We ran transition-state theory on HSE06-D3(BJ)//r2SCAN+rVV10 on the reaction H* + H* → H2(g) (recombinative desorption) at neighbouring atoms of two dimers in one row (Si-H and Si-H) on otherwise clean Ge(001)-2×1, with its top layer of Si (2.56 nm² cell) (remark: r2SCAN+rVV10 missed its lab check on barriers; a bare dimer is flat rather than buckled in some state; a state with two lone dangling bonds may have a lower, spin-polarized form) and found that its log10 of the rate constant of crossing the barrier in s⁻¹ (300 °C) is -5.5, its log10 of the rate constant of crossing the barrier in s⁻¹ (400 °C) is -2.6 and its log10 of the rate constant of crossing the barrier in s⁻¹ (500 °C) is -0.5.
When tetragonal (P42/nmc) ZrO2 with Y on 12.5% of the cation sites and Ta on 12.5% of the cation sites (stress-free, one quasi-random Zr24Y4Ta4O64 cell) is calculated with DFT (r2SCAN) (remark: the same calculation in r2SCAN+rVV10 missed its lab check), the energy relative to the polar Pca21 phase is -9.7 meV per formula unit.
We ran B2GP-PLYP-D3(BJ)//ωB97X-D3(BJ) on the gas-phase dissociative electron attachment e⁻ + Sn(vinyl)4 → Sn(vinyl)3⁻ + C2H3 (remark: not checked against measurements) and found that its thermochemical threshold energy at 0 K is 1.30 eV.
We ran PBEsol on r2SCAN+rVV10 geometries on a vacuum-separated ZrO$_2$ (111) slab containing 5 cation planes and constructed from the non-centrosymmetric orthorhombic structure (space group Pca2_1) (polar axis c, with 3 H2O taken up on each face per 46 Å² cell) (remark: not checked against measurements) and found that its energy of the crystal that it was cut from relative to the bulk monoclinic (P21/c) phase is 52.3 meV per cation.
We ran HSE06 on r2SCAN geometries on an In atom (bonded to 6 O at 2.09 to 2.32 Å) in amorphous InGaZnO_x (In/Ga/Zn molar ratio 1/3/2) (defect-free, quenched sample 3) (remark: such values missed their lab check, which had only other elements; a learned potential made the glass) and found that its quadrupole coupling C_Q of ¹¹⁵In is -150 MHz.
We ran LAK on r2SCAN geometries on an O atom (bonded to 1 In and 2 Ga; 2.60 Å from the defect) at interstitial H (charge -1; as a hydroxyl; nearest metals Ga at 2.4 Å, In at 2.6 Å, Ga at 2.7 Å, Ga at 2.9 Å and Zn at 3.1 Å) in amorphous InGaZnO$_4$ cooled from the melt at 3 K/ps (remark: such values missed their lab check; a learned potential made the glass; metals trap two of the electrons, and in HSE06 such forms are almost never as stable as charge +1) and found that its quadrupole coupling C_Q of ¹⁷O is 4.04 MHz.
We ran ωB97X-D3(BJ) on the gas-phase abstraction GeCl4 + CH3 → GeCl3 + CH3Cl and found that its activation entropy at 298 K and 1 bar (from separated reactants, doublet path) is -116.1 J/(mol K) and its zero-point contribution to the activation enthalpy (from separated reactants, doublet path) is 11.6 kJ/mol.
When a substitutional P impurity at the Ga site in GaAs (gallium monoarsenide) (charge +1, 1 unpaired electron, no free-carrier scattering, 1e20 defects/cm³) is calculated with r2SCAN + T-matrix and Boltzmann transport (remark: this method missed its lab check on dopants that give free carriers; the defect's scattering is probably a little low; leaves out scattering by the defect's spin or reorientation), the lattice thermal conductivity at 300 K (free paths limited by boundaries to 20 nm) is 5.17 W/(m K), the lattice thermal conductivity at 300 K (free paths limited by boundaries to 100 nm) is 8.98 W/(m K) and the lattice thermal conductivity at 300 K (free paths limited by boundaries to 1000 nm) is 12.8 W/(m K).
We ran r2SCAN+rVV10 on a Mo atom (in ClMoO2; bonded to 2 O and Cl, and to 3 O of the surface) of the adsorbed product of the step MoO2Cl2 → MoO2Cl* + Cl* on bare (110) surface of rutile TiO$_2$ (coverage 0.87 per nm²) (remark: the product may have lower forms) and found that its shortest bond length Mo-O is 1.67 Å, its longest bond length Mo-O is 1.82 Å, its bond length Mo-Cl is 2.43 Å, its shortest bond length Mo-O (to the surface) is 1.90 Å, its longest bond length Mo-O (to the surface) is 2.36 Å and its height above the adsorbate-free surface's top heavy atom is 0.9 Å.
We ran r2SCAN + transition-state theory with r2SCAN vibrations on Rh–Al vacancy pair in RhAl (rhodium aluminide) [Pm$\bar{3}$m] (remark: this method missed its lab check on diffusion in compounds) and found that its log10 of the defect's own diffusion coefficient in cm²/s at 300 °C is -20.1.
When the reaction Si-O + H2 → Si-H + H-O of one molecule with one Si-O bond in amorphous fluorinated silicon oxide (SiOF) with 7 at.% fluorine (simulation cell Si$_{36}$F$_8$O$_{68}$) (at one 1.62 Å bond picked for a low transition state, with the attacked Si bonded to 1 F and 3 O, and the leaving O to 2 Si at an angle of 122° to the bond) is calculated with transition-state theory on r2SCAN+rVV10 (remark: not checked against measurements; the glass is a bond-switching model; no tunnelling or back reaction), the log10 of the prefactor in s⁻¹ (including the zero-point term, 25 °C) is 10.2, the log10 of the rate constant in s⁻¹ (once the molecule is beside the bond, 400 °C) is -7.2, the log10 of the rate per bond in s⁻¹ (in equilibrium with the gas at 1 bar, 400 °C) is -10.8, the log10 of the prefactor in s⁻¹ (including the zero-point term, 400 °C) is 10.1, the log10 of the rate constant in s⁻¹ (once the molecule is beside the bond, 900 °C) is 0.0 and the log10 of the rate per bond in s⁻¹ (in equilibrium with the gas at 1 bar, 900 °C) is -3.4.
When a Zn atom (bonded to 4 O; 2.39 Å from the defect) at interstitial H (charge -1; as a hydroxyl; nearest metals Zn at 2.3 Å, Zn at 2.4 Å, Zn at 2.4 Å, Zn at 2.5 Å and In at 2.8 Å) in non-crystalline In-Zn oxide of metal composition In:Zn = 1:5 is calculated with LAK on r2SCAN geometries (remark: such values missed their lab check; a learned potential made the glass; it may ionize in a larger cell; metals trap two of the electrons, and in HSE06 such forms are almost never as stable as charge +1), the quadrupole coupling C_Q of ⁶⁷Zn is 22.5 MHz.
We ran DFT (r2SCAN) on an O atom (of a hydroxyl; neighbours In at 2.16 Å (which has 5 O), In at 2.22 Å (6 O); H at 0.980 Å; 0.98 Å from the defect) at interstitial H (charge +1; as a hydroxyl; nearest metals Zn at 2.5 Å, In at 2.6 Å, In at 2.7 Å, In at 2.9 Å and In at 3.2 Å) in amorphous InGaZnO_x (In/Ga/Zn molar ratio 2/1/1) (remark: such values missed their lab check; a learned potential made the glass) and found that its quadrupole coupling C_Q of ¹⁷O is -5.47 MHz and its field-gradient asymmetry η is 0.36.
When the reaction Hf-O-H* + Zr(NMe2)4 → Hf-O-Zr(NMe2)3* + HNMe2 (next cycle's ligand exchange; following O-H* + HfCl4 → O-HfCl3* + HCl and then O-HfCl3* + H2O → O-HfCl2(OH)* + HCl and then O-HfCl2(OH)* + H2O → O-HfCl(OH)2* + HCl and then O-HfCl(OH)2* + H2O → O-Hf(OH)3* + HCl; the grafted Hf is bonded to one O and one OH of the surface) on α-cristobalite SiO$_2$(101) with single silanols (one OH per surface Si) at 4.9 per nm² (1.63 nm² cell) is calculated with transition-state theory on rev-vdW-DF2//r2SCAN+rVV10 (remark: r2SCAN+rVV10 missed its lab check on barriers; the products lie above the transition state), the log10 of the rate constant of crossing the barrier in s⁻¹ (from the adsorbed state, 100 °C) is 11.6, the log10 of the rate constant of crossing the barrier in s⁻¹ (from the adsorbed state, 200 °C) is 11.8, the log10 of the rate constant of crossing the barrier in s⁻¹ (from the adsorbed state, 300 °C) is 12.0 and the log10 of the rate constant of crossing the barrier in s⁻¹ (from the adsorbed state, 400 °C) is 12.1.
When the aqueous conversion of [Ge(C3H2O4)2(H2O)2] (octahedral, singlet, ligand bound by 4 carboxyl O) to [Ge(C3H2O4)(C3H3O4)(OH)(H2O)2] (octahedral, singlet, ligand bound by 3 carboxyl O, protonated at carboxyl O) (balanced by liquid water; ligand, in any protonation state: malonate) is calculated with ωB97M-V/SMD//B3LYP-D4 with no outer waters (remark: not checked against measurements), the standard Gibbs energy change at 25 °C is 6.9 kJ/mol.
When the gas-phase dissociation GaMeF → GaMe + F is calculated with r2SCAN-D4//ωB97X-D3(BJ) (remark: not checked against measurements), the bond dissociation energy at 0 K is 4.25 eV.
When a full inhibitor layer of pyridine (bound by pyridine → pyridine*) on wurtzite-type CoO(0001) surface with a bridging OH coverage of 5.7 nm⁻² (model of the native oxide of Co) (1.40 nm² cell, 2.8 molecules per nm²) is calculated with transition-state theory on rev-vdW-DF2//r2SCAN+rVV10 (remark: r2SCAN+rVV10 missed its lab check on layers' densities and losses; this layer may not form; this method nearly closes the oxide's gap), the log10 of the rate constant of molecular desorption in s⁻¹ (150 °C) is 0.8, the log10 of the rate constant of molecular desorption in s⁻¹ (250 °C) is 3.9, the log10 of the rate constant of molecular desorption in s⁻¹ (350 °C) is 6.0 and the log10 of the rate constant of molecular desorption in s⁻¹ (450 °C) is 7.4.
We ran r2SCAN+rVV10//rev-vdW-DF2 on TiZn$_{16}$ [Cmcm] (remark: not checked against measurements) and found that its harmonic free energy of formation at 200 °C is -0.062 eV/atom, its harmonic free energy of formation at 300 °C is -0.060 eV/atom and its harmonic free energy of formation at 400 °C is -0.059 eV/atom.
We ran r2SCAN+rVV10 on hexafluorobutadiene adsorbed on a free monolayer of MoS2, with one top S in 16 missing (coverage 0.72 per nm², intact) and found that its net Bader charge on the adsorbate is -0.04 e and its vacuum level shift on adsorption is 0.02 eV.
We ran HSE06-D3(BJ)//r2SCAN+rVV10 on the reaction Sn* + CH3OH(g) → Sn(OCH3)* + H* (on O) at a top Sn atom (originally bonded to 5 O) on bare (110) surface of rutile SnO$_2$ (1.29 nm² cell) (remark: not checked against measurements; sensitive to the slab's thickness) and found that its reaction energy of the ligand's uptake is -2.00 eV.
We ran transition-state theory on optB88-vdW//r2SCAN+rVV10 on HfCl4 adsorbed on a full inhibitor layer of trimethoxy(propyl)silane (bound by Si(nPr)(OMe)3 → SiC5H13O2* + CH2O* + ½ H2; 2.0 per nm²) on clean molybdenum (110) surface (1.54 nm² cell) (remark: not checked against measurements; it binds more strongly between the inhibitors; with estimated vibrations) and found that its Arrhenius activation energy of molecular desorption (250 °C) is 0.51 eV, its log10 of the rate constant of molecular desorption in s⁻¹ (150 °C) is 10.4, its log10 of the rate constant of molecular desorption in s⁻¹ (250 °C) is 11.6 and its log10 of the rate constant of molecular desorption in s⁻¹ (350 °C) is 12.3.
We ran rev-vdW-DF2//r2SCAN+rVV10 on the reaction SiMe3(NMe2) → C5H14NSi* + H* (by C-H scission; SiMe3(NMe2) = (dimethylamino)trimethylsilane) on non-crystalline RuO$_2$ skin on Ru(0001) carrying 3.8 OH groups per nm² (native oxide of ruthenium, modelled) (1.57 nm² cell) (remark: not checked against measurements; its electronic state is in doubt; one patch of a glass that a learned potential made) and found that its reaction energy (from the separated reactants to the adsorbed products) is -1.94 eV.
When Mg/Zr co-substituted wurtzite-type AlN with cation fractions x_Mg = 25% and x_Zr = 25% and the dopants segregated into completely filled [0001] columns (stress-free, Al24Mg12Zr12N48 cell) is calculated with hybrid DFT (HSE06), the longitudinal sound speed along c at open circuit is 8.08 km/s.
When the reaction Si-H* + RuO4 → Si-(RuO4·H)* on 4H-SiC(0001):H (one Si–H bond per topmost Si) (0.98 nm² cell) is calculated with r2SCAN+rVV10 (remark: not checked against measurements; on the hexagonally stacked one of this polytype's two terraces), the reaction energy (from the separated reactants to the adsorbed products) is -3.00 eV.
We ran DFT (PBEsol) on rock salt GaN with Ca on 8.33% of the cation sites and Si on 8.33% of the cation sites (stress-free, one quasi-random Ga40Ca4Si4N48 cell) (remark: the same calculation in r2SCAN+rVV10 missed its lab check) and found that its energy relative to the wurtzite phase is 661.2 meV per formula unit.
We ran rev-vdW-DF2 on the reaction CH2C(O)CHC(CH2)O* + O* → CH2C(O)CHC(CH)O* + OH* on Ru(10-11) (remark: this method missed its lab check) and found that its activation barrier from the separately adsorbed reactants is 1.78 eV.
When the scission by HF(aq) with H$_3$PO$_4$(aq) of the Si–N bond in the Si(NH$_2$)$_3$-NHSiH$_3$ cluster model of SiN_x (3 further explicit waters, etchant at 1 mol/L, its parts already together, associative path) is calculated with ωB97M-V/C-PCM//B3LYP-D4 (remark: this method missed its lab check; the change with temperature is unreliable; probably overstates the barrier, as another protonated group would leave first; ωB97M-V's Si-N barriers are far below those from measured etch rates), the log10 of the Eyring rate per bond in s⁻¹ (80 °C, 1 mol/L of preassociated etchant) is -2.8 and the log10 of the Eyring rate per bond in s⁻¹ (160 °C, 1 mol/L of preassociated etchant) is 0.3.
We ran rev-vdW-DF2 on r2SCAN+rVV10 geometries on one Co adatom on unsupported graphene with a tri-vacancy (remark: the same calculation in r2SCAN+rVV10 missed its lab check) and found that its binding energy (at its deepest site, against the free atom, positive if bound) is 6.24 eV, its energy relative to the free atom (at the transition state for passing through) is -6.24 eV, its energy relative to an adatom on the pristine sheet (at its deepest site) is -5.46 eV and its energy relative to an adatom on the pristine sheet (at the transition state for passing through) is -5.46 eV.
When a substitutional Ni impurity at the Ta site in TaSi$_2$ (tantalum disilicide) [P6$_2$22] is calculated with LAK + defect scattering theory (remark: not checked against measurements), the residual resistivity in the dilute limit (averaged over directions) is 82.5 μΩ cm per at.%.
When the initial uptake of (benzene)(1,3-cyclohexadiene)ruthenium with no inhibitor on bare Ru(0001) as against amorphous SiO$_2$ with 4.1 × 10¹⁴ OH/cm² (precursor at 10 Pa) is calculated with transition-state theory on rev-vdW-DF2//r2SCAN+rVV10 (no better than guessing on published processes) (remark: this method missed its lab check on sticking probabilities; first steps on ideal surfaces, not a film's selectivity; one patch of a glass that a learned potential made; the limits are for a further step that takes 1 s or no time; the slab has a lower form; this approach missed its lab check on selectivity; uptake on Ru(0001) may be too high; uptake on SiO2 may be too low), the lower limit of log10 of the uptake rate on Ru(0001) over that on SiO2 (150 °C) is 2.7, the lower limit of log10 of the uptake rate on Ru(0001) over that on SiO2 (250 °C) is 3.2, the lower limit of log10 of the uptake rate on Ru(0001) over that on SiO2 (350 °C) is 3.6, the upper limit of log10 of the uptake rate on Ru(0001) over that on SiO2 (150 °C) is 6.0, the upper limit of log10 of the uptake rate on Ru(0001) over that on SiO2 (250 °C) is 8.6 and the upper limit of log10 of the uptake rate on Ru(0001) over that on SiO2 (350 °C) is 10.3.
When the band of the scissor of SiH2 bonded to Cl and Sn (one mode per cell) at the reacting site after the step SiH2Cl2(g) → SiH2Cl* + Cl* (at the two atoms of one dimer (bare Si and bare Sn)) on Si(001)-2×1 with all other surface sites capped by H (2.4 nm² cell) is calculated with DFT (PBEsol) (remark: the product may have lower forms), the harmonic wavenumber is 878 cm-1.
We ran RPBE//rev-vdW-DF2 on the reaction ScCp2Cl* + H* → ScCpCl* + CpH* on Sc/Si-terminated ScSi(010) (axes c < a < b) (remark: this method puts whole depositions too far uphill; the program warned about an electronic state) and found that its reaction energy (each species adsorbed separately) is 0.91 eV.